{"compound": "CH2CCHC(CH2)O adsorbed on Mo(111)", "method": "r2SCAN+rVV10//rev-vdW-DF2", "remark": "the same calculation in rev-vdW-DF2 missed its lab check", "energy of formation from CH4(g), H2O(g) and H2(g) [eV]": 3.52}
{"compound": "nitrogen-on-oxygen substitutional defect in InGaZnO4 (amorphous)", "system": "at an O site originally bonded to Zn at 1.91 Å, In at 2.09 Å, In at 2.18 Å, In at 2.27 Å, Fermi level at the conduction band minimum, against ½N2 and ½O2", "method": "r2SCAN meta-GGA", "remark": "a learned potential made the glass; not checked against measurements, and a related check on crystals missed; one site in one model", "energy of formation for charge state -1 [eV]": 3.92}
{"compound": "SiFCH3 on the Ru/Si-terminated CsCl-type RuSi(110) surface", "method": "RPBE//rev-vdW-DF2", "remark": "the same calculation in rev-vdW-DF2 missed its lab check", "E_f (vs. CH4(g), SiH4(g), HF(g), H2(g)) [eV]": -1.19}
{"compound": "Mo((CH3)3CN)2(HN(CH3)2)(N(CH3)2)(NH2) adsorbed on Mo/N-terminated β-Mo2N(001)", "method": "r2SCAN+rVV10//rev-vdW-DF2", "remark": "the same calculation in rev-vdW-DF2 missed its lab check; some starts fell apart, so it may be short-lived", "ΔE_form (ref. Mo(s), CH4(g), NH3(g), H2(g)) [eV]": 5.35}
{"compound": "BH2 on Ru(0001) with 11.8 preadsorbed F atoms per nm²", "system": "1.02 nm² cell", "method": "RPBE//rev-vdW-DF2", "remark": "the same calculation in rev-vdW-DF2 missed its lab check on clean surfaces", "formation energy (reference species: BH3(g), H2(g)) [eV]": -0.46, "E_ads − E_ads(clean surface), positive if weaker [eV]": 1.32}
{"compound": "CHCHC on Al-terminated RuAl(100)", "method": "r2SCAN+rVV10//rev-vdW-DF2", "remark": "the same calculation in rev-vdW-DF2 missed its lab check", "formation energy (reference species: CH4(g), H2(g)) [eV]": 4.89}
{"compound": "CH2NH2 on Si-terminated NbSi2(10-12)", "method": "RPBE//rev-vdW-DF2", "remark": "the same calculation in rev-vdW-DF2 missed its lab check", "energy of formation from CH4(g), NH3(g) and H2(g) [eV]": 0.99}
{"compound": "Pt(CH2CHCH)_ads on platinum (111)", "method": "r2SCAN+rVV10//rev-vdW-DF2", "remark": "the same calculation in rev-vdW-DF2 missed its lab check", "formation energy E_f with respect to solid platinum and gaseous CH4 and H2 [eV]": 3.25}
{"compound": "one added water molecule (whole or as two hydroxyls) in amorphous In-Zn oxide (In:Zn = 5:1)", "system": "at a site beside a void where it rests at charge 0 as two hydroxyls, with O bonded to In at 2.14 Å, In at 2.16 Å, and O bonded to In at 2.29 Å, In at 2.29 Å, In at 2.34 Å, Fermi level at the conduction band minimum, against water vapour", "method": "HSE06 hybrid DFT", "remark": "a learned potential made the glass; not checked against measurements, and a related check on crystals missed; without dispersion; one site in one model; includes a lasting rearrangement of the glass", "energy of formation for charge state 0 [eV]": -0.91}
{"compound": "W((CH3)3CN) adsorbed on Si-terminated tetragonal WSi2(112)", "method": "RPBE//rev-vdW-DF2", "remark": "the same calculation in rev-vdW-DF2 missed its lab check", "ΔE_form (ref. W(s), CH4(g), NH3(g), H2(g)) [eV]": 3.26}
{"compound": "N_O in amorphous In-Ga-Zn-O (In:Ga:Zn = 1:3:2)", "system": "at an O site originally bonded to Ga at 1.82 Å, Ga at 1.83 Å, Zn at 1.99 Å, Fermi level at the conduction band minimum, against ½N2 and ½O2", "method": "r2SCAN meta-GGA", "remark": "a learned potential made the glass; not checked against measurements, and a related check on crystals missed; one site in one model", "energy of formation for charge state +1 [eV]": 5.81, "energy of formation for charge state -1 [eV]": 3.78}
{"compound": "Ta(N(CH3)2)(NH) adsorbed on N-terminated ε-TaN(10-11)", "method": "optB88-vdW//rev-vdW-DF2", "remark": "the same calculation in rev-vdW-DF2 missed its lab check", "ΔE_form (ref. Ta(s), CH4(g), NH3(g), H2(g)) [eV]": -0.93}
{"compound": "SiF2N(CH3)2 on Si-terminated Mo3Si(110)", "method": "RPBE//rev-vdW-DF2", "remark": "the same calculation in rev-vdW-DF2 missed its lab check", "formation energy, gas references CH4, NH3, SiH4, HF and H2 [eV]": -0.90}
{"compound": "AlH2_ads on rhodium (111)", "method": "rev-vdW-DF2", "remark": "this method missed its lab check; a bond is so stretched that an adsorbate may be little more than its pieces", "formation energy with respect to solid Al and gas-phase H2 [eV]": -1.90}
{"compound": "an N vacancy near the interface of SiO2 on the polar faces of GaN", "system": "1.3 Å into the GaN from interface 1, the Ga face, (0001), of GaN against SiO2, at a site bonded to 4 Ga, Fermi level at the VBM of GaN, against N2 molecules", "method": "HSE06 hybrid DFT", "remark": "one site in one model; the defect moves or rebonds away from this site; includes a wider rearrangement of the stack; not converged with the cell's size; not checked against measurements", "formation energy for a defect charge of +3 [eV]": -3.39, "formation energy for a defect charge of +2 [eV]": -1.35}
{"compound": "CH2CC_ads on copper (111)", "method": "r2SCAN+rVV10//rev-vdW-DF2", "remark": "the same calculation in rev-vdW-DF2 missed its lab check", "formation energy (reference species: CH4(g), H2(g)) [eV]": 5.15}
{"compound": "Al(Me-amd)(CH3) adsorbed on Al/Rh-terminated RhAl(110)", "system": "Me-amd: N,N'-dimethylacetamidinate", "method": "optB88-vdW//rev-vdW-DF2", "remark": "the same calculation in rev-vdW-DF2 missed its lab check", "ΔE_form (ref. Al(s), CH4(g), NH3(g), H2(g)) [eV]": 1.75}
{"compound": "interstitial-type Si defect near the boundary of a SiO2 layer on Si3N4", "system": "6.6 Å into the amorphous Si3N4 from interface 2, bonded to 4 N at charge +4, bonded to 1 H + 2 N + 1 Si at charge -2, Fermi level at the VBM of amorphous Si3N4, against Si", "method": "HISS", "remark": "one site in one model; probably a metastable form; the defect moves or rebonds away from this site; not checked against measurements", "formation energy for a defect charge of +1 [eV]": -1.96}
{"compound": "CCCH2CH2CH(O)CCHCH2 ring adsorbed on Ir(211)", "method": "r2SCAN+rVV10//rev-vdW-DF2", "remark": "the same calculation in rev-vdW-DF2 missed its lab check", "energy of formation from H2O(g), CH4(g) and H2(g) [eV]": 7.51}
{"compound": "interstitial Cl in non-crystalline In-Ga oxide of metal ratio In:Ga = 1:1", "system": "at a site where it rests at charge -1 as a chloride ion, with Cl bonded to Ga at 2.40 Å, Ga at 2.57 Å, In at 2.60 Å, Fermi level at the conduction band minimum, against ½Cl2", "method": "r2SCAN meta-GGA", "remark": "a learned potential made the glass; not checked against measurements; one site in one model", "energy of formation for charge state -1 [eV]": -0.60}
{"compound": "Pt(CH3C(O)CHC(CH2)O)(acac) adsorbed on Si-terminated PtSi(011) (axes b < a < c)", "system": "acac: acetylacetonate", "method": "rev-vdW-DF2", "remark": "this method missed its lab check", "ΔE_form (ref. Pt(s), CH4(g), H2O(g), H2(g)) [eV]": 8.11}
{"compound": "PF2 adsorbed on the Co/Si termination of CoSi(100)", "method": "rev-vdW-DF2", "remark": "this method missed its lab check", "energy of formation from HF(g), PH3(g) and H2(g) [eV]": -1.84}
{"compound": "substitutional F on the O site in amorphous Ga-Zn-O (Ga:Zn = 1:5)", "system": "at an O site originally bonded to Ga at 1.82 Å, Zn at 1.96 Å, Zn at 2.02 Å, Zn at 2.38 Å, Fermi level at the conduction band minimum, against ½F2 and ½O2", "method": "HSE06 (relaxed in HSE06)", "remark": "a learned potential made the glass; not checked against measurements; one site in one model", "energy of formation for charge state +1 [eV]": -0.40, "energy of formation for charge state -1 [eV]": 0.06}
{"compound": "CH3C(CH3)N adsorbed on Si-terminated TaSi2(10-12)", "method": "r2SCAN+rVV10//rev-vdW-DF2", "remark": "the same calculation in rev-vdW-DF2 missed its lab check", "energy of formation from CH4(g), NH3(g) and H2(g) [eV]": 1.70}